Calculated properties

r²SCAN gives a half-Heusler ZrRhBi(100) slab a surface energy of 1.53 J/m².
PBEsol predicts that a Pd5Au2O8(010) slab in P2_1/c, no. 14 has a surface energy of 1.11 J/m².
PBEsol gives a La2Si2N4S(201) slab in P2_1, no. 4 a surface energy of 1.09 J/m².
r²SCAN gives a CaHf2N3(131) slab in C2/m, no. 12 a surface energy of 1.28 J/m².
r2SCAN+rVV10 predicts that a LiBF4(001) slab in Cmcm, no. 63 has a surface energy of 0.44 J/m².
r²SCAN gives a Hg2SiP2S(110) slab in I-4m2, no. 119 a surface energy of 0.25 J/m².
r²SCAN predicts that a RuP4(102) slab in P4_12_12, no. 92 has a surface energy of 1.47 J/m².
r2SCAN+rVV10 gives a CsRbTlAsTe3(310) slab in P2_13, no. 198 (remark: perhaps lowered by a distortion) a surface energy of 0.30 J/m².